Simulation summary

formula	symmetry	theory	computed bandgap energy [eV]
C10H14O4Pt	P-1	DFT-LDA	2.2